HSE06 gives the (Li$_{Ga}$ + Fe$_{Ga}$) complex in wurtzite gallium nitride (charge 0, spin 5/2, about C1 symmetry, nucleus: Ga with 4 N at 1.93 to 1.95 Å, 5.54 Å from the atom with the most spin) (remark: the ground state is unsure; may be spin-contaminated) a quadrupole coupling eQVzz/h of ⁶⁹Ga of 14.1 MHz, a field-gradient asymmetry η of 0.28, a net spin on the atom (in its Voronoi cell) of -0.006 electrons, a net s spin on the atom (in its PAW sphere) of -0.006 electrons, a net p spin on the atom (in its PAW sphere) of -0.011 electrons and a net d spin on the atom (in its PAW sphere) of 0.009 electrons.